We ran r2SCAN on rhombohedral O$_3$SbSc in R3m and found that its crystal density is 4.800 g/cm3, its average nearest-neighbor distance is 2.013 Å, its lattice constant a is 5.867 Å, its lattice constant c is 7.476 Å and its average nearest-neighbor distance at the 6-coordinate Sc site is 2.144 Å. When trigonal Ag$_2$CuPt$_3$ in P$\bar{3}$m1 is calculated with PBEsol, the lowest optical-branch frequency at the BZ center (negative for an imaginary mode) is 35.20 cm^-1, the e-ph resistivity at room temperature (I ∥ ab) is 3.276 uOhm cm, the c-axis resistivity due to electron-phonon scattering at room temperature is 4.601 uOhm cm, the λ$_e$-ph is 0.162 and the electronic mean free path ℓ at room temperature is 27.43 nm. We ran HSE06 on monoclinic Ge$_2$Lu$_2$O$_7$ in C2/m (in the Sc$_2$Ge$_2$O$_7$ lattice) and found that its average nearest-neighbor distance is 1.788 Å and its average nearest-neighbor distance at the 6-coordinate Lu site is 2.164 Å. We ran r2SCAN+SOC on tetragonal Cu$_4$ScY$_3$ in P4/mmm and found that its near-Fermi-level density of states (DOS, window half-width ≈ 0.2 eV) is 0.579 states/eV per atom. We ran MN15 on monoclinic GaInSSe in Cm (-2.25% biaxial strain parallel to (001)) and found that its calculated min. direct gap is 3.866 eV. When orthorhombic I$_4$Li$_3$Tl in Cmmm is calculated with LDA, the average electronic part of the relative permittivity is 5.164 and the static refractive index n(0) averaged over directions is 2.272. When orthorhombic Ag$_2$GaY$_2$ in Cmmm is calculated with PBEsol, the near-Fermi-level density of states (DOS, window half-width ≈ 0.2 eV) is 0.714 states/eV per atom, the isotropic shear modulus μ (Hill approximation) is 26.37 GPa, the Young's modulus E in the Hill approximation is 70.62 GPa, the Poisson's ratio from the Hill-averaged bulk and shear moduli is 0.339, the polycrystalline longitudinal elastic wave velocity v$_l$ is 3.887 km/s and the aggregate shear-wave velocity V$_S$ is 1.919 km/s. We ran HSE06 on 1T-PdSe$_2$ in P$\bar{3}$m1 (at 20 gigapascals) and found that its near-Fermi-level density of states (DOS, window half-width ≈ 0.2 eV) is 0.283 states/eV per atom and its average electron speed at the Fermi level is 6.690 10⁵ m/s. When Ba2ErPO6 in Fm-3m is calculated with PBEsol, the formation enthalpy is -2.83 eV per atom. We ran r2SCAN on rhombohedral Ba$_2$IO$_6$Tl in R$\bar{3}$ (remark: doubtful: two programs disagree under PBEsol) and found that its hole effective mass m$_h$* harmonically averaged over directions is 1.119 m_e. We ran PBEsol on Ti3InO in Cmmm and found that its formation enthalpy is -1.21 eV per atom. We ran PBEsol on B20 AlPt in P2$_1$3 (under biaxial strain of +1.6% in the (111) plane, other dimensions fixed) (remark: without LO-TO splitting) and found that its highest-frequency Γ mode without LO–TO splitting is 327 cm^-1.